Simulation summary

Crystal; Case; Method; Remark; Result
(-111)-oriented β-ZrF4 surface; ligand transfer F* + Zn(C2H5)2 → C2H5* + ZnF(C2H5), which hands C2H5 to a top Zr atom (originally bonded to 6 F), 1.80 nm² cell; r2SCAN+rVV10; not checked against measurements; "reactant adsorption energy before reaction (negative means binding) -0.64 eV; E(adsorbed products) − E(separated reactants) -0.42 eV; ΔE_rxn (separated reactants → separated products, lowest-energy surface configuration found) 1.04 eV"
amorphous SiO2 film surface carrying 4.1 fluorine atoms per nm²; ligand transfer F* + HI → I* + HF, which hands I to a top Si atom (originally bonded to 3 O and 1 F), 1.45 nm² cell; ωB97M-V//r2SCAN+rVV10; "not checked against measurements; one patch of a glass that a learned potential made; the surface is metastable, as it has a lower form"; "reactant adsorption energy before reaction (negative means binding) -0.33 eV; energy change of reaction, separated reactants to products after desorption 0.78 eV; E(adsorbed products) − E(separated reactants) 0.60 eV; desorption energy of the volatile product 0.18 eV"
clean silicon (001) surface with the 2×1 reconstruction; "reaction Al(CH3)3(g) → Al(CH3)2* + CH3* (dissociative adsorption; the two halves go to neighbouring atoms of two dimers in one row) at whichever two nearby dimer atoms give the lowest path (bare Si and bare Si), 2.36 nm² cell"; r2SCAN+rVV10; not checked against measurements; "E_ads before reaction (negative = bound) -0.94 eV; ΔE from isolated reactants to the product in its lowest-energy configuration found -2.77 eV"
otherwise Cl-terminated Ge(001)-(2×1); reaction SnCl4(g) → SnCl3* + Cl* (dissociative adsorption) at the two atoms of one dimer (bare Ge and bare Ge), 2.56 nm² cell; HSE06-D3(BJ)//r2SCAN+rVV10 with a ωB97M-V cluster correction; not checked against measurements; "reactant adsorption energy (negative if bound) -0.82 eV; reaction energy from separated reactants to product -1.95 eV"
GaN(0001) with co-adsorbed H on surrounding sites; "reaction H2O(g) + C2H5* → OH* + C2H6(g) (exchange with a surface group; the molecule's H atom bonds to the surface group's C atom, and the rest of the molecule stays on the surface) at a surface Ga atom, H on three top atoms in four, a neighbouring Ga bears H, 1.05 nm² cell"; ωB97M-V//r2SCAN+rVV10; not checked against measurements; "reactant adsorption energy (negative if bound) -1.39 eV; energy change on going from the separated reactants to the separated products -0.44 eV; reaction energy excluding product desorption (separated reactants to adsorbed products) -0.97 eV; desorption energy of the gas-phase product 0.54 eV"
ScF3(100) (5-fold-coordinated site); ligand transfer F* + In(CH3)3 → CH3* + InF(CH3)2, which hands CH3 to a top Sc atom (originally bonded to 5 F), 1.62 nm² cell; rev-vdW-DF2//r2SCAN+rVV10; not checked against measurements; "reactant adsorption energy before reaction (negative means binding) -1.21 eV; ΔE_rxn (separated reactants → separated products, lowest-energy surface configuration found) 1.61 eV"
InF3 surface with (01-12) orientation; ligand transfer F* + AlCl2(CH3) → Cl* + AlFCl(CH3), which hands Cl to a top In atom (originally bonded to 6 F), 1.17 nm² cell; ωB97M-V//r2SCAN+rVV10; not checked against measurements; reactant adsorption energy before reaction (negative means binding) -2.34 eV
β-Si3N4(0001) with surface Si-H and NH densities of 6.0 and 6.0 nm⁻²; etch step (*N)2(*NH)SiH + HCl(g) → (*N)2(*NH)SiCl + H2(g) (HCl replacing H), 1.50 nm² cell; HSE06-D3(BJ)//r2SCAN+rVV10 with a ωB97M-V cluster correction; not checked against measurements; "E_ads of the reactant (negative if bound) -0.28 eV; ΣE(isolated products) − ΣE(isolated reactants) -0.97 eV; final-state energy relative to the separated reactants (products still adsorbed) -1.05 eV; desorption energy E_des of the volatile product 0.08 eV"
hydroxylated (0001) surface of hexagonal La2O3 with 10.0 OH groups per nm²; reaction O-H* + SiH3(NiPr2) → O-SiH3* + HNiPr2 (first ligand exchange), 1.20 nm² cell; HSE06-D3(BJ)//r2SCAN+rVV10; not checked against measurements; "reactant adsorption energy (negative if bound) -1.10 eV; energy change on going from the separated reactants to the separated products -1.21 eV; reaction energy excluding product desorption (separated reactants to adsorbed products) -1.74 eV; desorption energy of the gas-phase product 0.53 eV"
(100) surface of Si0.5Ge0.5 in the 2×1 reconstruction with one H at each end of every dimer; etch step (*Ge)2(*SiH)Ge• + HBr(g) → (*Ge)2(*SiH)GeBr + H(g) (the dangling bond taking Br from HBr), 1.22 nm² cell; rev-vdW-DF2//r2SCAN+rVV10; "not checked against measurements; one random arrangement of the alloy"; "E_ads of the reactant (negative if bound) -0.30 eV; ΣE(isolated products) − ΣE(isolated reactants) 0.71 eV; final-state energy relative to the separated reactants (products still adsorbed) 0.69 eV; desorption energy E_des of the volatile product 0.01 eV"
bare r-TiO2(110) (r = rutile); ligand transfer O* + MoF6 → O-MoF5* + F*, which hands F to a top Ti atom (originally bonded to 5 O), 1.15 nm² cell; HSE06-D3(BJ)//r2SCAN+rVV10; "not checked against measurements; its electronic state is in doubt; sensitive to the slab's thickness"; reactant adsorption energy before reaction (negative means binding) -0.82 eV
AlN(10-10), with one NH2 on each top Al and one H on each top N; reaction N-H* + AlH3(NEtMe2) → N-AlH2(NEtMe2)* + H2 (first ligand exchange), 0.93 nm² cell; HSE06-D3(BJ)//r2SCAN+rVV10; not checked against measurements; "E_ads before reaction (negative = bound) -1.14 eV; final-state energy with the by-product desorbed, referenced to the isolated reactants -1.03 eV; energy change on going from infinitely separated reactants to surface-bound products, before any desorb -1.11 eV; E_des of the gas-phase product 0.08 eV"